DFT results

According to r²SCAN, orthorhombic MnCoGe has a magnitude of the spin polarisation P at the Fermi energy of 84 %.
According to r²SCAN+U, Cu13Mg6Co4Sb3O26 [R3, no. 146] has a magnitude of the spin polarisation P at the Fermi energy of 98 %.